interstitial H at the Ti5Si3(10-11)/Si(001) interface, areal density 1.69 × 10¹⁴ cm⁻² by r2SCAN (remark: an idealized interface; this method failed its lab check) => Schottky barrier height for electrons, φ_Bn 0.10 eV, hole barrier height 0.68 eV
La (111) deposited on CaF2 (111) (fluorite structure) by r2SCAN+rVV10 with HSE06 band edges => n-type SBH 2.01 eV
Nb3Pt on 3C-SiC(001) by r2SCAN with HSE06 band edges (remark: this method failed its lab check) => n-type SBH 0.46 eV, p-type SBH 1.76 eV
Y2In/ZnO (10-10) stack by r2SCAN with HSE06 band edges (remark: this method failed its lab check) => n-type SBH -0.06 eV, p-type SBH 2.56 eV
Rh2Sb/AlGaN2 (000-1) stack by r2SCAN with HSE06 band edges (remark: this method failed its lab check) => n-type SBH 2.89 eV, p-type SBH 1.29 eV
YGa2/GaN (0001) stack by r2SCAN with HSE06 band edges (remark: this method failed its lab check) => n-type SBH 1.08 eV, p-type SBH 2.07 eV
R-3m Bi(0001) on Fd-3m C(111) by r2SCAN+rVV10 with HSE06 band edges (remark: this method failed a lab check: a barrier's change between two metals on one substrate) => n-type SBH 4.18 eV, p-type SBH 1.13 eV
fcc Pb (110) on monoclinic GaTe (20-1) by r2SCAN+rVV10 with HSE06 band edges (remark: this method failed a lab check: a barrier's change between two metals on one substrate) => n-type SBH 0.56 eV, p-type SBH 1.09 eV
Im-3m K(100) on P2/c YTaO4(001) by r2SCAN+rVV10 with HSE06 band edges (remark: this method failed a lab check: a barrier's change between two metals on one substrate) => n-type SBH 0.33 eV, p-type SBH 5.31 eV
hexagonal TaS2 (0001) on triclinic HfZrO4 (101) [baddeleyite (-101)] by r2SCAN+rVV10 with HSE06 band edges (remark: this method failed a lab check: a barrier's change between two metals on one substrate) => n-type SBH 3.16 eV, p-type SBH 2.20 eV
1L-WSe2 supported on Hf (10-10) by r2SCAN+rVV10 with HSE06 band edges (remark: this method failed a lab check: a barrier's change between two contacts, against spectra) => n-type SBH 0.706 eV, p-type SBH 1.043 eV
Fd-3m NdMg2(111) on Pnma GdAlO3(110) by r2SCAN+rVV10 with HSE06 band edges (remark: this method failed a lab check: a barrier's change between two metals on one substrate; 4f levels left out) => n-type SBH 2.45 eV, p-type SBH 4.39 eV
CuAu (101) deposited on Al2O3 (0001) (corundum structure) by r2SCAN+rVV10 with HSE06 band edges => n-type SBH 5.01 eV
Tm/AlGaN2 (10-10) stack by r2SCAN with HSE06 band edges (remark: this method failed its lab check; 4f levels left out) => n-type SBH 1.12 eV, p-type SBH 3.07 eV
Ru (0001) deposited on AlF3 (11−20) (rhombohedral trifluoride structure) by r2SCAN+rVV10 with HSE06 band edges => n-type SBH 2.92 eV
B2 HoRh (110) on cubic AlP (110) by r2SCAN+rVV10 with HSE06 band edges (remark: this method failed a lab check: a barrier's change between two metals on one substrate; 4f levels left out) => n-type SBH 0.44 eV, p-type SBH 1.82 eV
Au3Cu/InGaAs2 (110) stack by r2SCAN with HSE06 band edges (remark: this method failed its lab check) => n-type SBH 0.17 eV, p-type SBH 0.35 eV
Mo3Si/Si (001) stack, with interfacial As by r2SCAN with HSE06 band edges (remark: this method failed its lab check) => n-type SBH 0.51 eV, p-type SBH 0.61 eV
MoNi4/Ge (110) stack by r2SCAN with HSE06 band edges (remark: this method failed its lab check) => n-type SBH 0.57 eV, p-type SBH 0.08 eV
NiP on InAlAs2(001) by r2SCAN with HSE06 band edges (remark: this method failed its lab check) => n-type SBH 0.67 eV, p-type SBH 0.69 eV
Zn/Cd2SeTe (001) stack by r2SCAN with HSE06 band edges (remark: this method failed a lab check: a barrier's change between two contacts on one III–V crystal; this method failed a lab check: a barrier's change between two nitrides or other such compounds on Si or Ge) => n-type SBH -0.03 eV, p-type SBH 1.13 eV
AuSn/ZnO (0001) stack by r2SCAN with HSE06 band edges (remark: this method failed its lab check) => n-type SBH -0.09 eV, p-type SBH 2.59 eV
Au/AlN (0001) stack by r2SCAN with HSE06 band edges (remark: this method failed its lab check) => n-type SBH 2.84 eV, p-type SBH 2.77 eV
PtSn/c-BN (110) stack by r2SCAN with HSE06 band edges (remark: this method failed its lab check) => n-type SBH 2.60 eV, p-type SBH 3.19 eV
amorphous Si0.6Al0.4O0.4N0.93/4H-SiC insulator-semiconductor interface by r2SCAN with hybrid band edges (remark: a learned potential made the glass; this method failed a lab check: barrier for electrons) => electron tunneling barrier 1.397 eV
V2C/AlN (10-10) stack by r2SCAN with HSE06 band edges (remark: this method failed its lab check) => n-type SBH 1.99 eV, p-type SBH 3.62 eV
HfSn on diamond(001) by r2SCAN with HSE06 band edges (remark: this method failed its lab check) => n-type SBH 3.95 eV, p-type SBH 1.35 eV
Zr/AlGaAs2 (001) stack by r2SCAN with HSE06 band edges (remark: this method failed a lab check: a barrier's change between two contacts on one III–V crystal; this method failed a lab check: a barrier's change between two nitrides or other such compounds on Si or Ge) => n-type SBH 0.56 eV, p-type SBH 1.18 eV
CoSi/Si (001) stack, with interfacial In by r2SCAN with HSE06 band edges (remark: this method failed its lab check) => n-type SBH 0.63 eV, p-type SBH 0.49 eV
Ti3SiC2/InGaP2 (001) stack by r2SCAN with HSE06 band edges (remark: this method failed a lab check: a barrier's change between two contacts on one III–V crystal; this method failed a lab check: a barrier's change between two nitrides or other such compounds on Si or Ge) => n-type SBH 0.61 eV, p-type SBH 1.13 eV
Pd (111) deposited on ThO2 (110) (fluorite structure) by r2SCAN+rVV10 with HSE06 band edges => n-type SBH 3.63 eV
I4/mcm Mo5Ge3(101) on Cm B4C(010) by r2SCAN+rVV10 with HSE06 band edges (remark: this method failed a lab check: a barrier's change between two metals on one substrate) => n-type SBH 2.16 eV, p-type SBH 1.63 eV